Computed values

According to DFT-HSE06, Ca2MnS3 (Pnma) has a calculated band gap of 3.04 eV.

According to DFT-r2SCAN, Ag3Au2Zn (Cmmm) (remark: metallic, and in good metals electrons carry most of the heat) has a B/G of 4.46, a longitudinal elastic wave velocity (vl) of 3.48 km s⁻¹, a transverse sound velocity of 1.44 km s⁻¹, an average acoustic velocity of 1.63 km s⁻¹, a Debye temperature TD of 190 K and a minimum lattice contribution to the thermal conductivity of 0.54 W/(m K).

According to DFT-r2SCAN, BaNi2P2 (Fddd) has a wavelength of the dip in reflectivity of 460 nm and a reflectance at the dip of 26 %.

At the DFT-r2SCAN level, Y3IrPd2Al3 (P-62m) shows an interband imaginary permittivity ε″ at 0.5 eV of 89, an interband imaginary permittivity ε″ at 0.75 eV of 61, an interband imaginary permittivity ε″ at 1 eV of 33, an interband imaginary permittivity ε″ at 1.25 eV of 22, an interband imaginary permittivity ε″ at 1.5 eV of 15 and an interband imaginary permittivity ε″ at 2 eV of 13.

At the DFT-r2SCAN level, CuMgP2O7 (P2_1/c) shows a shortest P–O bond length of 1.50 Å, a shortest Cu–O bond length of 1.93 Å and a shortest Mg–O bond length of 2.02 Å.

According to r²SCAN+U, AcNiRuO6 (P312) has an average Bader volume of Ni of 6.7 Å³, an average Bader volume of Ac of 22.2 Å³, an average Bader volume of Ru of 9.9 Å³ and an average Bader volume of O of 13.3 Å³.

At the DFT-r2SCAN level, CoGaSn (I4/mmm) shows an elastic modulus c11 of 180 GPa, an elastic modulus c12 of 38.5 GPa, an elastic modulus c13 of 81.8 GPa, an elastic modulus c33 of 228 GPa, an elastic modulus c44 of 68.6 GPa and an elastic modulus c66 of 34.8 GPa.

According to r²SCAN+U+rVV10, NaLi2TiBr6 (P1) has a shortest Ti–Br bond length of 2.59 Å, a shortest Li–Br bond length of 2.63 Å and a shortest Na–Br bond length of 2.83 Å.